tetragonal LiNSr in P42/mmc by r²SCAN+rVV10 → volume 18 Å^3/atom
TiNb2RuN4 in P-3m1, on the lattice of TiMo2RuN4 by DFT-r2SCAN → average nearest-neighbor distance 2.146 Å, mean Nb-site bond distance (CN = 6) 2.177 Å
orthorhombic CdMgSe5Zn3 in Imm2 by optPBE-vdW → directional harmonic mean hole mass ⟨1/mh*⟩⁻¹ 0.296 m_0
tetragonal C2Y, +2% biaxial strain in the (001) plane, other dimensions held by PET-OMat-S (machine-learned potential) → lowest ω_opt(Γ) (< 0 if imaginary) 285.1 cm⁻¹